Compound, Space group, Case, Method, Remark, Result
"amorphous Si2N2O with 1.7 NH2, 3.4 OH and 3.4 NH per nm²", -, "etch step (*NH)2(*O)SiF + HCl(g) → (*NH)2SiClF + *OH (HCl breaking the Si-O back bond), at the Si that starts bonded to F at 1.59, O at 1.64, N at 1.69 and N at 1.71 Å, whose 1.64 Å bond breaks, 1.18 nm² cell", rev-vdW-DF2//r2SCAN+rVV10, "not checked against measurements; one patch of a glass that a learned potential made; one site of one small amorphous model; the surface is metastable, as it has a lower form", ΔE_r for the best of the sites examined (separated reactants to product) -0.31 eV
TiN(001)/m-ZrO2(010)/TiN(001) (+5.5 O/nm²), -, O atom (bonded to 2 Zr at 1.99 to 2.18 Å and 1 La at 2.19 Å; bonded to the added La; 2.6 Å into the monoclinic ZrO2(010) from the electrode's outer plane) at La on Ti's site (0.6 Å outside the electrode's outer plane) in a stack, PBEsol ΔSCF on r2SCAN geometries, atoms' shifts narrowly missed their lab check; one small model of the interface, "E_B(O 1s, with defect) − E_B(O 1s, same atom without defect) 0.03 eV; initial-state contribution to the O 1s core-level shift relative to the same atom without the defect -0.38 eV; contribution of final-state screening to the oxygen 1s XPS shift compared with the same atom without the defect 0.41 eV"
a free-standing (011) film of 8 cation layers cut from polar orthorhombic (Pca21) Hf0.5Zr0.5O2, -, "polar axis c, Hf and Zr in alternate planes, 1×2 cell, with 1 × (F⁻ added on the positive face and O replaced by F on the negative face) per 75 Å² cell", r2SCAN+rVV10, not checked against measurements; the bare film is only metastable, "change in ionization potential relative to the bare film (from the bulk VBM, averaged over both surfaces) 1.14 eV"
Al2Sc, "Fd-3m, #227", "isolated 1.07 nm thick (100) slab, Al-terminated 11-layer film (both faces), at 300 K, current along the more conducting of the in-plane <110> axes", r²SCAN, not checked against measurements, width-normalised ballistic conductance for a chemical potential shift of -0.2 eV 4.68 G₀/nm; width-normalised ballistic conductance for a chemical potential shift of -0.1 eV 5.10 G₀/nm; width-normalised ballistic conductance for a chemical potential shift of +0.1 eV 5.13 G₀/nm; width-normalised ballistic conductance for a chemical potential shift of +0.2 eV 5.85 G₀/nm